DFT results

r2SCAN+rVV10 run on free-standing (110) film of 10 cation layers cut from zinc blende (F-43m) AlN, Miller indices referred to a 4.4 × 4.4 × 4.4 Å cell, clean surface (remark: not checked against measurements) finished: average metal–nitrogen bond distance for surface N bonded to 3 cations = 1.81 Å, average Bader charge of surface N_3c = -2.34 e